| formula | symmetry | case | theory | remark | defect contribution to the thermal resistivity at room temperature [m K/kW] |
|---|---|---|---|---|---|
| rhombohedral indium gallium zinc oxide (ZnInGaO4) | R3m, No. 160 | tantalum-for-indium substitution, ordered approximant, 1e20 defects/cc, each with charge +2, excl. free-carrier scattering, directional avg. | HSE06 (partly with r2SCAN force constants) + T-matrix and Boltzmann transport | the same calculation in r2SCAN missed its lab check on dopants that give free carriers; the defect's scattering is probably a little low; the real, disordered material conducts heat much less well; probably a little high, from the phonon mesh | 11 |